First-principles data

At the PBEsol level, SrLaVO4 [I4mm] shows a Poisson's ratio (Hill average) of 0.288, a longitudinal speed of sound in a polycrystal of 6.462 km/s, a transverse speed of sound in a polycrystal of 3.527 km/s and an elastic Debye temperature of 497.3 K.
According to PBEsol+DMFT, GaNiPtRh [F4̄3m, No. 216] (under biaxial strain of +1.5% in the (110) plane) has a largest lasting moment of a d shell in the paramagnet of 0.661 μB, a largest instantaneous moment of a d shell of 1.181 μB and a mass enhancement of the quasiparticles of 2.242.
At the PBEsol level, ordered Si₂.₅Ge₀.₅N₄ [Cc, No. 9] shows a lattice constant a of 7.823 Å, a lattice constant b of 13.60 Å, a lattice constant c of 5.689 Å, a density of 3.567 g/cm³, a mean distance to the nearest neighbour of 1.739 Å and a β of the conventional cell of 90.61 °.
At the r2SCAN level, BiSbTe [Pnma, No. 62] shows a volume of 34.7 Å³/atom.
According to r2SCAN, PbCdTeSe [P4/mmm] has a volume of 29.2 Å³/atom.
According to optB86b-vdW, Ga₅NiSc [P4/mmm, No. 123] has a formation energy of -0.46 eV/atom.
According to r2SCANh, Sn₃Ge₃Se₅Te [P4mm, No. 99] has a calculated band gap of 0.58 eV.
According to r2SCAN, Sb₅GaP₅As [Pmm2, No. 25] (at the lattice parameters of In₅GaP₅As) has a mean distance to the nearest neighbour of 2.504 Å and a mean distance from the Sb site to its 4 nearest neighbours of 2.595 Å.
According to r2SCAN, Rb4CuAgP2 [Cm] has a calculated band gap of 1.34 eV.
According to DD-RSH-CAM, Mg₃TeSe₂ [Immm, No. 71] has a calculated smallest direct gap of 1.640 eV and a median energy of the optical transitions of 6.009 eV.
At the optB86b-vdW level, TiReSTe3 [P3m1] shows a density of states within about 0.2 eV of the Fermi level of 0.671 states/eV per atom.
According to MACE-MPA-0 (machine-learned potential), NbN [Cmcm, No. 63] has a formation energy of -1.00 eV/atom. Measurements on NbN (hexagonal) find a formation enthalpy of -56.8 kcal/mol.
At the GLLB-SC level, RbInI4O12 [C2] (+1% biaxial strain in the (001) plane) shows a mean electron effective mass of 2.08 m_e.
According to PBEsol, CdSr₄S₅ [I4/mmm, No. 139] has a calculated smallest direct gap of 1.781 eV.
At the PBEsol level, HfO₂ [P4₂/nmc, No. 137] (uniaxially strained by +1.6% along [110], zero transverse strain) (remark: doubtful: two programs disagree under PBEsol) shows an energy relative to the unstrained cell of 4.050 meV/atom.
At the PET-OMAD-S (machine-learned potential) level, NiHf₃N [Cmcm, No. 63] shows a bulk modulus of 164 GPa.